With HSE06 with independent particles, at long wavelengths, we obtain for kesterite Cu2ZnSiS4 (space group I-4) a long-wave birefringence by independent particles on HSE06's bands of 0.011 and a long-wave refractive index by independent particles on HSE06's bands of 2.42.